| Formula | Space group | System | Method | Remark | Result |
|---|---|---|---|---|---|
| GeSn₃Si₂N₈ | C2 | - | GGA-PBE | - | electron effective mass m* 0.22 m_0 |
| W₂MoO₉ (tungsten molybdenum oxide) | Cmmm | +1% biaxial strain in the (001) plane | GGA-PBE | - | strain-induced change in total energy 3.777 meV/atom; mean in-plane stress σ∥ (positive = tensile) 4.220 GPa |
| bcc Si | Im3̄m | - | DFT-LDA | - | mean density of states in a window of roughly ±0.2 eV centred on EF 0.452 states/eV per atom; mean Fermi speed 18.06 10⁵ m/s |
| LiSr₂LaTi₄O₁₂ | I4/mmm | - | GGA-PBEsol | doubtful: it includes the strain energy of another functional's geometry | ΔHf -3.14 eV per atom |
| ReSSe | P3̄m1 | on the lattice of WSSe | PBE+D3(BJ) | - | mean density of states in a window of roughly ±0.2 eV centred on EF 0.706 states/eV per atom |
| Pb₂SSe | R3̄m | - | DFT-LDA | - | modulus of rigidity (Hill average) 33.89 GPa; Young's modulus (Voigt–Reuss–Hill average) 86.21 GPa; C11 106.5 GPa; C12 32.67 GPa; C13 50.08 GPa; C33 87.99 GPa |
| SrCaCr₂O₄ (strontium calcium chromium oxide) | I4/mmm | - | GGA-PBE | not the ground state | mean density of states in a window of roughly ±0.2 eV centred on EF 0.742 states/eV per atom; spin polarization around the Fermi energy 75.45 % |
| Sc₂YN₃ (scandium yttrium nitride) | C2/m | - | PET-MAD-S 1.6 (machine-learned potential) | - | atomic volume 12.5 A^3/atom |